Computed values

| Formula | Space group | System | Theory | Remark | Result | measured |
|---|---|---|---|---|---|---|
| B31 nickel monosilicide | - | sheared by +5.4% between the [001] and [100] axes | r2SCAN meta-GGA | - | average DOS within approximately ±0.2 eV of the Fermi level 0.263 states/eV per atom; strain energy E_s 15.85 meV/atom; stress in shear 7.823 GPa | - |
| ordered Sn0.2Ge0.8S0.6Te0.4 | R3m, #160 | - | DFT (PBEsol) | - | theoretical lowest direct bandgap 0.280 eV | - |
| dinickel phosphide | I4/mcm, #140 | - | BLYP | doubtful: it includes the strain energy of another functional's geometry | heat of formation -0.07 eV per atom | Ni2P (hexagonal, P-62m): formation enthalpy = -184.9 kJ/mol (298 K) |
| SrAg2S2 | I4_1/amd, #141 | -0.75% [100] uniaxial strain | vdW-DF-cx | - | theoretical bandgap energy 2.12 eV | - |
| Cd3Sn2Se2Te3 | C2/m, #12 | +1.5% isotropic strain within the (001) plane | r2SCAN+SOC | - | average DOS within approximately ±0.2 eV of the Fermi level 0.072 states/eV per atom | - |
| Mg2NiAl | P6_3/mmc, #194 | +1.5% [1-100] uniaxial strain | DFT (PBEsol) | - | average DOS within approximately ±0.2 eV of the Fermi level 0.360 states/eV per atom; strain energy E_s 1.013 meV/atom; stress along the uniaxial loading direction (positive for tension) 1.343 GPa | - |
| Mg2Ru2Ga3 | C2/m, #12 | - | r2SCAN meta-GGA | - | density ρ 6.711 g/cc; avg. NN distance r_NN 2.576 Å; unit cell dimension a 9.447 Å; cell length b 3.808 Å; unit-cell parameter c 6.664 Å; angle β between the conventional lattice vectors a and c 108.3 deg | - |
| Ba2LaRuO6 | P-1, #2 | - | r2SCAN meta-GGA | - | theoretical bandgap energy 0.98 eV | - |